Calculated properties

CCSD(T)//ωB97X-D3(BJ) run on the gas-phase dissociative electron attachment e⁻ + CrO2HEt → CrO2Et⁻ (rearranged) + H (remark: not checked against measurements; some of this molecule's thresholds have a large triples correction) finished: thermochemical threshold energy at 0 K = 0.32 eV
r2SCAN-D4//ωB97X-D3(BJ) run on the gas-phase dissociative electron attachment e⁻ + GeMe2(SiH3) → GeMe2⁻ + SiH3 (remark: not checked against measurements) finished: thermochemical threshold energy at 0 K = 1.30 eV
ωB97M-V//ωB97X-D3(BJ) run on the gas-phase ion-pair formation e⁻ + TiF4(AsH3) → TiF4⁻ + AsH3⁺ + e⁻ (remark: not checked against measurements) finished: thermochemical threshold energy at 0 K = 8.07 eV
ωB97M-V//ωB97X-D3(BJ) run on the gas-phase ion-pair formation e⁻ + ClF → Cl⁺ + F⁻ + e⁻ (remark: not checked against measurements) finished: thermochemical threshold energy at 0 K = 12.30 eV
CCSD(T)//ωB97X-D3(BJ) run on the gas-phase ion-pair formation e⁻ + WSCl4 → WSCl3⁺ + Cl⁻ + e⁻ (remark: not checked against measurements; some of this molecule's thresholds have a large triples correction) finished: thermochemical threshold energy at 0 K = 7.03 eV
ωB97M-V//ωB97X-D3(BJ) run on the gas-phase dissociative ionization e⁻ + MoO2Cl2(SMe2) → MoO2Cl(SMe2)⁺ + Cl + 2 e⁻ (remark: not checked against measurements) finished: thermochemical threshold energy at 0 K = 10.61 eV
PBE0-D3(BJ)//ωB97X-D3(BJ) run on the gas-phase ion-pair formation e⁻ + AlMe2(NSi2H6) → AlMe(NSi2H6)⁺ (rearranged) + CH3⁻ + e⁻ (remark: not checked against measurements) finished: thermochemical threshold energy at 0 K = 9.65 eV
PBE0-D3(BJ)//ωB97X-D3(BJ) run on SiHBrI⁺ formation from gas-phase SiHBrI2 (e⁻ + SiHBrI2 → SiHBrI⁺ + I + 2e⁻) (remark: not checked against measurements) finished: thermochemical threshold energy at 0 K = 10.56 eV
PBE0-D3(BJ)//ωB97X-D3(BJ) run on gas-phase dissociative electron attachment e⁻ + Ti(iPr)Cl3 → Ti(iPr)Cl2 + Cl⁻ (remark: not checked against measurements) finished: thermochemical threshold energy at 0 K = 0.70 eV
B2GP-PLYP-D3(BJ)//ωB97X-D3(BJ) run on gas-phase negative ion formation via e⁻ + WF5(OH) → WF4(OH)⁻ + F (remark: not checked against measurements; a ground state's spin is unsure) finished: thermochemical threshold energy at 0 K = 3.00 eV
B2GP-PLYP-D3(BJ)//ωB97X-D3(BJ) run on gas-phase ion-pair formation e⁻ + Co(CO)(NO)(SMe2) → Co(CO)(NO)⁻ + Me2S⁺ + e⁻ (remark: not checked against measurements) finished: thermochemical threshold energy at 0 K = 8.55 eV
PBE0-D3(BJ)//ωB97X-D3(BJ) run on the gas-phase dissociative electron attachment e⁻ + Ti(C5Me5)(OMe)2 → Ti(C5Me5)(OMe)⁻ + OCH3 (remark: not checked against measurements; a ground state's spin is unsure) finished: thermochemical threshold energy at 0 K = 4.25 eV
B2GP-PLYP-D3(BJ)//ωB97X-D3(BJ) run on gas-phase dissociative electron attachment e⁻ + SeMe(SiH3) → Se(SiH3) + CH3⁻ (remark: not checked against measurements) finished: thermochemical threshold energy at 0 K = 2.63 eV
CCSD(T)//ωB97X-D3(BJ) run on gas-phase dipolar dissociation e⁻ + SrCl → Sr⁺ + Cl⁻ + e⁻ (remark: not checked against measurements) finished: thermochemical threshold energy at 0 K = 6.32 eV
r2SCAN-D4//ωB97X-D3(BJ) run on the gas-phase ion-pair formation e⁻ + As(CF3) → As⁺ + CF3⁻ + e⁻ (remark: not checked against measurements; an atom's spin-orbit lowering may be too small) finished: thermochemical threshold energy at 0 K = 10.75 eV
ωB97M-V//ωB97X-D3(BJ) run on the gas-phase dissociative ionization e⁻ + MoO2S → MoOS⁺ + O + 2 e⁻ (remark: not checked against measurements) finished: thermochemical threshold energy at 0 K = 13.95 eV